Calculated properties

Formula & Symmetry & Theory & Result \\
\hline
orthorhombic Ba₂Pd₃P (barium palladium phosphide) & Pmm2 & r2SCAN & second-order elastic constant C11 101 GPa; second-order elastic constant C12 37.4 GPa; second-order elastic constant C13 71.6 GPa; second-order elastic constant C22 86.2 GPa; second-order elastic constant C23 32.6 GPa; second-order elastic constant C33 112 GPa \\
BaAu2Bi2 & P21/m & r²SCAN+rVV10 & bismuth 6p occupation number per atom 3.8; occupied Bi 6p band center relative to the Fermi level -3.03 eV \\
orthorhombic KPH₄ & Cmcm & r²SCAN shifted to the HSE06 gap & static index of refraction (electronic only) 1.68; high-frequency dielectric constant 2.82; index of refraction at 589 nm 1.74; static electronic birefringence 0.034; 589 nm birefringence 0.057; Abbe number 16 \\
tetragonal W-Ni-Ru compound WNiRu₂ & P4/mmm & r2SCAN & average volume per atom 13.3 A^3/atom \\
monoclinic CeSBr₃ & C2/m & r²SCAN+U & product of resistivity and electron mean free path along the least favourable axis 212 ×10⁻¹⁶ Ω m²; spin polarization of the current 100 % \\
V6NiGe & Pm-3 & r2SCAN & mean Bader charge on vanadium atoms 0.48 e; mean Bader charge on nickel atoms -1.42 e; mean Bader charge on germanium atoms -1.43 e \\
orthorhombic Sc₃RuRh₂Ge₃ (scandium ruthenium rhodium germanide) & Amm2 & r2SCAN & product of resistivity and electron mean free path along the least favourable axis 101 ×10⁻¹⁶ Ω m² \\
tetragonal LiAgCu₂Br₄ (lithium silver copper bromide) & I4̄2m & r²SCAN+rVV10 & conduction-band effective mass parallel to the ab plane 0.28 m0; m_e* along c 0.29 m0 \\
orthorhombic AuGeSi & Amm2 & r2SCAN & gold 5d occupation number per atom 9.6; occupied Au 5d band center relative to the Fermi level -5.32 eV; germanium 4s occupation number per atom 1.4; occupied Ge 4s band center relative to the Fermi level -9.30 eV; germanium 4p occupation number per atom 2.9; occupied Ge 4p band center relative to the Fermi level -3.76 eV \\
tetragonal Ti-Cu-Au compound TiCu₂Au₃ & P4/mmm & r2SCAN & interband contribution to ε_2 at 0.5 eV 54; interband contribution to ε_2 at 0.75 eV 55; interband contribution to ε_2 at 1 eV 47; interband contribution to ε_2 at 1.25 eV 28; interband contribution to ε_2 at 1.5 eV 18; interband contribution to ε_2 at 2 eV 14 \\
cubic RhZr₆Br₁₅ (rhodium zirconium bromide) & Im3̄m & r²SCAN + spin-orbit coupling & energy separation between the VBM and the split-off band 0.13 eV; valence-band spin splitting 0.00 meV; VB spin-splitting coefficient α 0.00 eV Å; spin-orbit split-off energy of the conduction band 0.018 eV; CB spin splitting 0.00 meV \\
tetragonal Sr₃Zr₂O₇ (strontium zirconium oxide) & I4/mmm & HSE06 & computed minimum direct band gap 5.04 eV; bandgap calculated with spin–orbit coupling (SOC) 4.75 eV \\